Relaxed structures from a DFT study of W on Hf's site next to Y on Hf's site in HfZrO4 (Pc); polar orthorhombic phase, Hf and Zr in alternate (001) planes

They can include metastable forms, forms that only their symmetry keeps from distorting, and reference structures, such as a clean host or a free molecule. Many lattices were held, and may come from another functional. Learned potentials proposed many of the starting structures, and made any amorphous part.

A supercell with the defect (22 Hf, 96 O, 1 W, 1 Y and 24 Zr atoms, charge +1), relaxed in r2SCAN:
144
Lattice="-5.2731 -10.1022 5.0861 -5.25 5.0511 -10.1482 5.2808 -5.0511 -10.1641" pbc="T T T"
Zr -0.1 -1.202 -17.755
O -1.371 -4.859 -16.491
O -1.38 0.183 -16.518
O -0.707 -2.201 -15.974
Hf -2.421 -6.209 -15.222
Hf 0.198 -3.882 -15.246
Hf -2.438 -1.179 -15.239
O -3.819 -5.26 -13.951
O -1.195 -4.874 -13.98
O -3.813 -0.195 -13.965
O -1.18 0.185 -13.982
O -4.59 -7.98 -13.569
O 0.719 -2.87 -13.469
O -1.936 -7.227 -13.427
O -4.538 -2.877 -13.43
O -1.916 -2.177 -13.444
Zr -2.733 -8.929 -12.69
Zr -0.14 -6.242 -12.702
Zr -2.774 -3.86 -12.688
Zr 2.474 -3.87 -12.716
Zr -0.14 -1.183 -12.695
Zr -2.77 1.177 -12.699
Zr -5.408 -6.219 -12.647
O -4.015 -10.285 -11.416
O -1.399 -9.916 -11.411
O 1.25 -5.319 -11.426
O -4.021 -5.222 -11.39
O -1.387 -4.865 -11.41
O 3.912 -4.835 -11.389
O -4.031 -0.175 -11.406
O -1.423 0.189 -11.408
O -3.375 -7.869 -10.953
O 1.885 -2.973 -10.966
O -0.728 -7.258 -10.886
O -3.352 -2.843 -10.879
O -5.978 -2.19 -10.851
O -0.711 -2.2 -10.88
O -3.372 2.245 -10.904
O -5.961 -7.23 -10.802
Hf 0.192 -8.909 -10.167
Hf -2.445 -6.222 -10.152
Hf 2.815 -6.232 -10.176
Hf 0.2 -3.898 -10.173
Hf -2.443 -1.176 -10.154
Hf -5.079 1.171 -10.163
Hf -2.441 -11.284 -10.148
Hf -5.064 -8.924 -10.14
Hf -5.071 -3.871 -10.137
O 4.204 -4.817 -8.978
O -3.805 -10.284 -8.89
O -1.184 -9.91 -8.92
O -3.815 -5.231 -8.878
O 1.483 -5.214 -8.892
O -1.176 -4.876 -8.878
O -6.458 -4.847 -8.861
O -3.837 -0.187 -8.892
O -6.462 0.205 -8.88
O -1.222 0.203 -8.884
O -4.534 -7.922 -8.358
O 0.722 -7.927 -8.357
O -1.922 -7.241 -8.36
O 3.346 -7.172 -8.351
O 0.737 -2.83 -8.4
O -4.548 2.179 -8.362
O -1.899 -12.266 -8.315
O -7.188 -7.224 -8.324
O -4.557 -2.876 -8.336
O -7.2 -2.156 -8.328
O -1.922 -2.168 -8.343
Zr -0.113 -11.232 -7.683
Zr -2.762 -8.93 -7.583
Zr 2.506 -8.895 -7.619
Zr -5.403 -6.243 -7.613
Zr -0.149 -6.248 -7.604
Zr -2.771 -3.864 -7.602
Zr -8.014 -3.849 -7.602
Zr 2.461 -3.842 -7.567
Zr -5.405 -1.177 -7.615
Zr -0.149 -1.163 -7.605
Zr -2.776 1.17 -7.614
O -4.103 -10.225 -6.359
O -1.304 -9.938 -6.37
O 1.269 -10.36 -6.327
O -4.049 -5.24 -6.321
O 1.217 -5.245 -6.326
O -6.705 -4.891 -6.314
O -1.414 -4.876 -6.322
O -4.029 -0.193 -6.337
O -1.398 0.197 -6.323
O -9.407 -5.153 -6.245
O -0.594 -12.524 -5.764
O -3.337 -7.916 -5.776
O 1.914 -7.925 -5.809
O -0.719 -7.262 -5.79
O -5.977 -7.25 -5.784
O -3.364 -2.851 -5.786
O 1.899 -2.864 -5.771
O -6.024 -2.222 -5.809
O -0.731 -2.209 -5.797
O -3.355 2.199 -5.804
O -8.628 -2.952 -5.666
W 0.212 -13.998 -5.076
Hf 0.177 -8.958 -5.078
Hf -5.095 -8.925 -5.054
Hf -2.454 -6.235 -5.061
Hf -5.083 -3.881 -5.07
Hf 0.163 -3.889 -5.069
Hf -2.451 -1.174 -5.082
Y -2.526 -11.306 -5.021
Hf -7.679 -6.261 -5.041
O -9.083 -5.214 -3.826
O -3.822 -5.228 -3.803
O -6.446 -4.867 -3.794
O -1.198 -4.866 -3.799
O -3.847 -0.194 -3.825
O -1.193 0.174 -3.804
O -3.911 -10.216 -3.723
O -1.165 -9.881 -3.747
O -4.559 -7.884 -3.262
O -7.198 -7.217 -3.251
O -4.571 -2.885 -3.263
O 0.686 -2.89 -3.273
O -1.942 -2.161 -3.262
O -1.934 -7.211 -3.247
O -1.88 -12.295 -3.091
Zr -2.785 -8.905 -2.505
Zr -5.398 -6.229 -2.513
Zr -0.142 -6.246 -2.535
Zr -2.778 -3.874 -2.534
Zr -0.172 -1.212 -2.544
O -1.406 -4.859 -1.251
O -4.041 -10.297 -1.186
O -1.4 -9.915 -1.225
O -4.034 -5.233 -1.242
O -3.358 -7.901 -0.691
O -5.981 -7.244 -0.681
O -3.348 -2.865 -0.701
O -0.742 -2.198 -0.731
Hf -2.458 -11.277 0.024
Hf -5.085 -8.923 0.041
Hf -2.452 -6.215 -0.002
O -3.823 -10.301 1.346
O -3.84 -5.229 1.275
O -4.548 -7.923 1.84
